* monoclinic Ta₂Ti₂Se₇Te (No. 6), (001)-plane biaxial strain: -3%, cell clamped out of plane: rMS-RPBEl density of states within about 0.4 eV of the Fermi energy 0.423 states/eV per atom
* Ba3Al3CdAu4 (Cm): WC density of states within about 0.4 eV of the Fermi energy 0.442 states/eV per atom
* Ti2SiMoC4 (P3m1): TPSS density of states within about 0.4 eV of the Fermi energy 0.389 states/eV per atom
* ScNbN2 (P-3m1): BLYP density of states within about 0.4 eV of the Fermi energy 0.206 states/eV per atom
* orthorhombic CrMo₂WC₄ (No. 44), ordered Imm2 structure with 67% unlike-atom pairs: PBEsol density of states within about 0.4 eV of the Fermi energy 0.259 states/eV per atom, energy relative to the Amm2 ordering -0.484 meV per atom
* LaMnNP (P4/nmm), spins ferromagnetic: r2SCAN density of states within about 0.4 eV of the Fermi energy 0.193 states/eV per atom, spin polarization near the Fermi level 12.60 %, largest local magnetic moment (spin contribution) 1.992 μB
* trigonal Si₆C₅Sn (No. 156): LDA+SOC density of states within about 0.4 eV of the Fermi energy 0.246 states/eV per atom
* monoclinic Al₄In₂N₃Sb₃ (No. 8): LDA (remark: doubtful) density of states within about 0.4 eV of the Fermi energy 0.144 states/eV per atom
* Sc3RhGaAl2SnGe (Ima2): r2SCAN+rVV10 density of states within about 0.4 eV of the Fermi energy 0.332 states/eV per atom
* orthorhombic Ag₃SiTe₄ (No. 31): mBEEF density of states within about 0.4 eV of the Fermi energy 0.533 states/eV per atom
* ZrW2PtS8 (P3m1): rev-vdW-DF2 density of states within about 0.4 eV of the Fermi energy 0.289 states/eV per atom
* rhombohedral BiIn₅Au₆ (No. 155), +1.5% uniaxial strain parallel to [11̄00]: HSE06 density of states within about 0.4 eV of the Fermi energy 0.315 states/eV per atom, strain energy 0.324 meV per atom, applied uniaxial stress (σ > 0 for tension) 0.419 GPa
* Al3B3N4As2 (P3m1), -1% biaxial strain in the (0001) plane: rSCAN density of states within about 0.4 eV of the Fermi energy 0.093 states/eV per atom
* 4Hb-tantalum disulphide, +3% uniaxial strain parallel to [11̄00]: rMGGAC density of states within about 0.4 eV of the Fermi energy 0.520 states/eV per atom
* tetragonal TaNbVO₆ (No. 102), alternating spin-up and spin-down (001) planes: PBEsol density of states within about 0.4 eV of the Fermi energy 0.415 states/eV per atom, largest local magnetic moment (spin contribution) 1.548 μB, energy difference E − E_FM (reference initialized as FM) -31.50 meV per V atom
* Fe2PtNi9 (P4/mmm): SCAN+rVV10 density of states within about 0.4 eV of the Fermi energy 0.797 states/eV per atom, spin polarization near the Fermi level -58.96 %, largest local magnetic moment (spin contribution) 3.119 μB
* monoclinic PdPt₅Se₁₂ (No. 12): r2SCAN-L density of states within about 0.4 eV of the Fermi energy 0.213 states/eV per atom
* tetragonal CrScO₄ (No. 141), non-spin-polarized: PBEsol density of states within about 0.4 eV of the Fermi energy 0.759 states/eV per atom, total energy with respect to the ferromagnetically initialized calculation 156.9 meV per Cr atom
* Mo3VS7Te (Pm): LDA density of states within about 0.4 eV of the Fermi energy 0.355 states/eV per atom
* orthorhombic Ga₆Pd₂Ni₂Ca (No. 38): HISS density of states within about 0.4 eV of the Fermi energy 0.282 states/eV per atom
* hexagonal Mo₂TiZrS₈ (No. 187): GFN1-xTB (tight binding) (remark: doubtful: it relaxed to a cell whose proportions differ from the given one's by over 8%) density of states within about 0.4 eV of the Fermi energy 0.389 states/eV per atom
* Pb3Si13 (R3m), at 2 GPa: r2SCAN density of states within about 0.4 eV of the Fermi energy 0.129 states/eV per atom
* trigonal Al₂BN₂Sb (No. 156): HSE06 density of states within about 0.4 eV of the Fermi energy 0.091 states/eV per atom
* triclinic Al₅Ir₂NiCo₂ (No. 2): HSE06 density of states within about 0.4 eV of the Fermi energy 0.269 states/eV per atom
* tetragonal Al₃Ni₂Pt (No. 123): LAK density of states within about 0.4 eV of the Fermi energy 0.399 states/eV per atom
* trigonal Sn₂AuNi₃ (No. 156): HSE06 density of states within about 0.4 eV of the Fermi energy 0.347 states/eV per atom
* Pd3Fe7 (C2/m), spins ferromagnetic: r2SCAN+rVV10 density of states within about 0.4 eV of the Fermi energy 0.698 states/eV per atom, spin polarization near the Fermi level -64.87 %, largest local magnetic moment (spin contribution) 3.175 μB
* monoclinic Ni₂Au₂TeO₆ (No. 12), cell parameters taken from Ag₂Ni₂TeO₆: HSE06 density of states within about 0.4 eV of the Fermi energy 0.135 states/eV per atom, spin polarization near the Fermi level 28.99 %, largest local magnetic moment (spin contribution) 1.706 μB
* orthorhombic dichromium carbide (No. 70): PBEsol density of states within about 0.4 eV of the Fermi energy 0.789 states/eV per atom
* trigonal MoNbTe₄ (No. 164), (0001)-plane biaxial strain: +2%: GAM density of states within about 0.4 eV of the Fermi energy 0.469 states/eV per atom
* monoclinic NiRuTiSi₃ (No. 6): HISS density of states within about 0.4 eV of the Fermi energy 0.300 states/eV per atom
* C26H12Br4FeO2S12 (C2/c), +2% biaxial strain in the (001) plane, other dimensions held: r2SCAN density of states within about 0.4 eV of the Fermi energy 0.078 states/eV per atom, spin polarization near the Fermi level -15.72 %, largest local magnetic moment (spin contribution) 3.852 μB